{"compound": "Au2Ba4O", "space_group": "I4/mmm, #139", "method": "MACE-MPA-0 (machine-learned potential)", "incompressibility [GPa]": 30}
{"compound": "ordered In0.375Ga0.625P", "space_group": "Fmm2, #42", "method": "MACE-MPA-0 (machine-learned potential)", "incompressibility [GPa]": 76}
{"compound": "Ca2LaZn2Ga2", "space_group": "R-3m", "method": "MACE-MPA-0 (machine-learned potential)", "incompressibility [GPa]": 20}
{"compound": "WNi2", "space_group": "P6/mmm", "method": "MEAM (force field)", "incompressibility [GPa]": 320}
{"compound": "ordered Ge1.5Sn1.5Pb", "space_group": "C2, #5", "method": "SevenNet-l3i5 (machine-learned potential)", "incompressibility [GPa]": 40}
{"compound": "Zr2Si", "space_group": "P-62m", "method": "hybrid DFT (HSE06)", "incompressibility [GPa]": 136}
{"compound": "Rh2Pd13", "space_group": "P-1", "method": "SevenNet-l3i5 (machine-learned potential)", "incompressibility [GPa]": 174}
{"compound": "Hf6Co4Cu5Au", "space_group": "Amm2", "method": "PET-OMat-S (machine-learned potential)", "incompressibility [GPa]": 140}